Cu (space group Fm-3m), cleavage through a sheet of interstitial O in the (111) plane, 4.52 O per nm² or 1 per 4 primitive cells of the plane, neutral cell, cut between atomic planes 2.06 Å apart by PBEsol on rescaled r2SCAN geometries (remark: not checked against measurements) => change in relaxed ideal work of fracture per O atom (energy at the new surface minus that in the bulk, negative if embrittling) -2.03 eV, relative shift of the relaxed separation work from the pure-crystal value -45.0 %, relaxed work of separation W_sep (both surfaces combined) 1.809 J/m^2
ruthenium metal (Ru) (space group P63/mmc), (0001) cleavage through a layer of interstitial O, 3.95 O per nm² or 1 per 4 primitive cells of the plane, neutral cell, cut between atomic planes 2.13 Å apart by RPBE on rescaled r2SCAN geometries (remark: not checked against measurements) => change in relaxed ideal work of fracture per O atom (energy at the new surface minus that in the bulk, negative if embrittling) -4.02 eV, relative shift of the relaxed separation work from the pure-crystal value -51.0 %, relaxed work of separation W_sep (both surfaces combined) 2.38 J/m^2